First-principles data

## the gas-phase dissociation SiEt(NMe2)2⁺ → Si(NMe2)2⁺ + C2H5
ωB97M-V//ωB97X-D3(BJ) results
remark: not checked against measurements
ΔE_diss(0 K): 4.05 eV

## gas-phase protolysis Ir(C2H4)2Cp + CH3OH → Ir(C2H4)2(CH3O) + CpH
ωB97X-D3(BJ) results
length of the reacting Ir–C bond in the first reactant: 2.19 Å
MBO of the reacting Ir–C bond in reactant 1: 1.98
Ir Hirshfeld charge (first reactant): 0.20 e
second reactant's reacting H–O bond length: 0.96 Å
H-O Mayer BO (reacting bond, reactant 2): 0.98

## gallium antimonide (F-43m), coherent (111) twin boundary, a rotation twin, under 2% tensile biaxial strain in the plane
LDA on r2SCAN geometries results
remark: not checked against measurements
fault energy per unit area: 28.8 mJ/m²

## initially clean NiSi(010) (Pnma setting, b the shortest axis) after adsorption of 0.9 Cl/nm², 1.13 nm² cell
r2SCAN+rVV10 results
remark: from a provisional projection; the starting surface has a lower form
ICOHP before modification, averaged over the intact back bonds to the Ni and Si neighbors of surface Si that goes on to bind 1 added Cl: -2.53 eV
avg. ICOHP of intact Si–Ni/Si–Si back bonds, after modification, surface Si with 1 added Cl: -2.34 eV

## first-order saddle point on the gas-phase ligand-exchange pathway from VCl4 + Al(CH3)3 to V(CH3)Cl3 + Al(CH3)2Cl, doublet path
ωB97X-D3(BJ) results
d(Al–Cl) of the forming bond: 2.53 Å
BO_Mayer(Al–Cl) of the forming bond: 0.28

## a shorted capacitor of tetragonal (P4mm) BaTiO3 (001) between NiO2-ended LaNiO3(001) electrodes, 17 cation planes thick, ending in BaO, cubic perovskite LaNiO3 strained to fit the film, abrupt single-domain model, planes counted from the interface that the polarization points away from
r2SCAN+rVV10 results
remark: not checked against measurements
out-of-plane polar cation–anion displacement in cation layer 7: 0.07 Å
out-of-plane polar cation–anion displacement in cation layer 8: 0.09 Å
out-of-plane polar cation–anion displacement in cation layer 9: 0.07 Å
out-of-plane polar cation–anion displacement in cation layer 10: 0.09 Å
out-of-plane polar cation–anion displacement in cation layer 11: 0.07 Å
out-of-plane polar cation–anion displacement in cation layer 12: 0.09 Å

## polar orthorhombic (Pca21) ZrO2 with Al on 12.5% of the cation sites and F on 6.25% of the anion sites, stress-free, one quasi-random Zr28Al4O60F4 cell, single domain, axis 1 the long one and 3 along the polarization as counted from fluorite
LDA results
remark: not checked against measurements; the polar phase is strongly distorted; a more distorted form of the stress-free polar phase is lower
thin-film piezoelectric coefficient d33,f along c, substrate-clamped: -7.76 pm/V

## dissociation step *CHC → *CH + *C on the Si-terminated (111) facet of NiSi2
rev-vdW-DF2 results
remark: not checked against measurements
reaction energy at infinite separation of the adsorbed species: 1.32 eV

## the gas-phase reaction ZnH(OtBu) → Zn(OtBu) + H
PBE0-D3(BJ) results
BDE at 298 K: 324.5 kJ mol⁻¹
ΔrS(298 K, 1 bar): 113 J/(mol K)

## amorphous HfO2 with 6.7 F per nm², reaction HfI2* + F* + SiI4(g) → HfI3* + SiFI3(g) at a top Hf atom (originally bonded to 5 F and 1 O), 1.19 nm² cell
r2SCAN+rVV10 results
remark: not checked against measurements; a state may be metastable; one patch of a glass that a learned potential made; the surface is metastable, as it has a lower form
reaction energy of the ligand uptake step: -0.07 eV

## bare ruthenium(0001), reaction Hf(NMe2)4 → Hf(NMe2)3* + NMe2* (Hf(NMe2)4 = tetrakis(dimethylamido)hafnium) at a full inhibitor layer of N,N-dimethylaniline (bound by PhNMe2 → C8H10N* + ½ H2; 1.9 per nm²), 1.57 nm² cell, gas at 10 Pa
transition-state theory on rev-vdW-DF2//r2SCAN+rVV10 results
remark: not checked against measurements; from a constrained structure, not a true saddle; the inhibitors move aside, over an unknown barrier; with estimated vibrations
decadic logarithm of the rate coefficient in s⁻¹ for reaction out of the adsorbed state at 250 °C: -12.0

## Si(100)-(2×1), with one H on each dimer atom, after replacing 1.7 H per nm² by Br, removal of one surface atom as SiBr(g), 1.18 nm² cell
rev-vdW-DF2//r2SCAN+rVV10 results
remark: not checked against measurements; an upper bound
removal energy of the most easily removed site found, with surface species providing any ligands: 5.92 eV

## amorphous indium gallium zinc oxide with an atomic ratio of In:Ga:Zn = 1:3:2, Ga atom (bonded to 4 O; 3.37 Å from the defect) at an O vacancy (charge +2; the missing O was bonded to 1 In, 1 Ga and 2 Zn; nearest metals In at 2.4 Å, Zn at 2.5 Å, Zn at 2.8 Å, Ga at 3.0 Å and Ga at 3.3 Å)
r²SCAN results
remark: not checked against measurements; a learned potential made the glass; without the cell's charged background, about 0.2 eV higher per unit of positive charge; with the core hole its sign may differ
initial-state Ga 1s core-level shift (CLS) from the mean Ga binding energy in the defect-free film: 0.18 eV
initial-state contribution to the Ga 1s binding energy shift, referenced to the same atom with no defect present: -0.01 eV

## Pd interstitial in a-Ta36Si14N50, relaxed from the largest voids, mean over sites
RPBE on r2SCAN geometries results
remark: not checked against measurements; a learned potential made the glass; the glass settled further at some sites
heat of solution relative to bulk Pd: 0.56 eV

## β-Si3N4(0001) with 6.0 NH2 and 6.0 NH per nm², etch step (*N)2(*NH)Si(NH2) + HI(g) → (*N)2(*NH)SiI + NH3(g) (HI replacing NH2), 1.50 nm² cell
ωB97M-V//r2SCAN+rVV10 results
remark: not checked against measurements
reaction energy at infinite separation of both reactants and products: -0.33 eV
reaction energy before product desorption, relative to the separated reactants: -0.61 eV
desorption energy of the volatile product: 0.28 eV

## Mo(110) slab with a p(2×1) array of O adatoms in threefold-coordinated hollows (½ monolayer), surface O atom (bonded to 3 Mo, and to Hf of the adsorbate; 0.2 Å above the adsorbate-free surface's top heavy atom; one of 2 alike) beside reacted HfCl4 (split into Cl3Hf (on Mo and O) and Cl (on Mo)), coverage 0.89 per nm²
r2SCAN on r2SCAN+rVV10 geometries results
remark: other products may be lower
Bader charge on O in the ground state: -1.21 e
Bader charge on O in the core-hole state, including the charge of the hole: -0.80 e
full span of initial-state O 1s XPS shifts within the set of like atoms (highest − lowest): 0.16 eV

## tantalum nitride (P-6m2), H(i) migration, no tunneling, in the fastest direction, along [001]
PBEsol + harmonic transition-state theory on rescaled r2SCAN geometries and vibrations results
remark: not checked against measurements
log₁₀ D (D in m²/s) at 100 °C: -24.9
log₁₀ D (D in m²/s) at 400 °C: -16.1
log₁₀ D (D in m²/s) at 800 °C: -12.0
activation energy for diffusion from the Arrhenius slope at 400 °C: 1.46 eV
log10 of the diffusion pre-exponential factor D0 (m²/s) at 400 °C: -5.2

## amorphous In-Ga-Zn oxide (In:Ga:Zn = 1:2:1), O atom (of those within 4 Å) whose 1s level changes most at an O vacancy (charge 0)
r2SCAN with half a core hole results
remark: such values missed their lab check; a learned potential made the glass; some sites include a lasting rearrangement of the glass
O K-edge XAS onset shift vs. the same atom without the defect (mean of 16 sites): -0.26 eV
defect-induced shift of the O K-edge XAS onset for the same atom (lowest of 16 sites): -0.72 eV
displacement of the oxygen K-edge absorption threshold energy from the same atom's defect-free value, maximum over 16 sites: 0.16 eV
site-to-site variation in the shift of the oxygen K-edge onset (1σ, 16 sites): 0.27 eV
O K-edge onset shift relative to the same atom without the defect, averaged over the 4 sites bonded to 2 Ga and 1 Zn: -0.21 eV
shift of the onset of the O K-edge absorption (relative to the same atom without the defect, mean over the 4 sites where it's bonded to 1 In, 1 Ga and 1 Zn): -0.44 eV

## alpha-gallium nitride, Ti(Ga) defect, net spin 0 μB at charge +1 and 1 μB at charge 0
HISS results
remark: such values missed their lab check
reorganisation energy λ for q = +1, starting at the q = 0 equilibrium geometry: 0.82 eV
HR factor, q = +1, starting at the q = 0 geometry: 11
effective phonon energy ħΩ in charge state +1, along the +1/0 configuration coordinate: 68 meV
reorganisation energy λ for q = 0, starting at the q = +1 equilibrium geometry: 0.81 eV
HR factor, q = 0, starting at the q = +1 geometry: 12
effective phonon energy ħΩ in charge state 0, along the +1/0 configuration coordinate: 63 meV

## rutile titanium dioxide, Cu(i) defect
HSE06 results
nearest-neighbour Cu–O distance, charge state +3: 1.85 Å
nearest-neighbour Cu–O distance, charge state +2: 1.83 Å
nearest-neighbour Cu–O distance, charge state +1: 1.94 Å
nearest-neighbour Cu–O distance, charge state 0: 1.93 Å

## cubic boron arsenide (F-43m), P(B) defect, neutral
PBEsol (partly with r2SCAN force constants) + T-matrix and Boltzmann transport results
remark: the same calculation in r2SCAN missed its lab check; rough, as its electronic state depends on the k-points; the force constants are rough
lattice thermal conductivity at 300 K for a defect concentration of 1 × 10¹⁷ cm⁻³: 1230 W/(m K)
lattice thermal conductivity at 300 K for a defect concentration of 1 × 10¹⁸ cm⁻³: 1030 W/(m K)
lattice thermal conductivity at 300 K for a defect concentration of 1 × 10¹⁹ cm⁻³: 447 W/(m K)
κph (T = 300 K, N_def = 1 × 10²⁰ cm⁻³): 103 W/(m K)

## amorphous indium gallium zinc oxide with an atomic ratio of In:Ga:Zn = 2:1:1, O atom (neighbours Ga at 1.92 Å (which has 4 O), In at 2.11 Å (5 O), In at 2.25 Å (6 O), In at 2.45 Å (5 O)), defect-free, quenched sample 3, 1 eV broadening, energy scale calibrated to ZnO's measured peak
r2SCAN with a full core hole results
remark: such values missed their lab check; a learned potential made the glass
onset energy of the oxygen K-edge NEXAFS spectrum at the 0.25 Mb level: 532.07 eV
O K-edge XAS intensity-weighted average energy (IWAE, 528–548 eV): 538.26 eV
O K-edge XANES peak energy (peak 1 of 4): 534.2 eV
energy position of oxygen K-edge XANES peak 2 of 4: 537.1 eV
O K-edge photoabsorption peak location (no. 3 of 4): 539.3 eV
4th peak energy in O K-XANES (of 4 peaks): 541.6 eV

## SiMe3(NEt2) adsorbed on amorphous SiO2 with 4.1 OH per nm², coverage 0.69 per nm², reacted: SiC7H20N (with H from the surface, unbound)
ωB97M-V//r2SCAN+rVV10 results
remark: the same calculation in r2SCAN+rVV10 missed its lab check; one small patch, and a learned potential made the glass; the surface is metastable, as it has a lower form; other products may be lower
energy change on reactive adsorption of the gas-phase molecule (negative if exothermic): -1.03 eV

## gas-phase dissociative electron attachment e⁻ + ZnEt(SH) → ZnEt + SH⁻
CCSD(T)//ωB97X-D3(BJ) results
remark: not checked against measurements
thermochemical threshold Eth(0 K): 1.47 eV